DFT (PBEsol) run on ordered Ge₀.₂₅Si₀.₇₅ (space group P-6m2, no. 187), indium substituting for silicon (next to 1 Ge and 3 Si), 1 in every 24 substituted finished: calculated occupied-unoccupied gap = 0.000 eV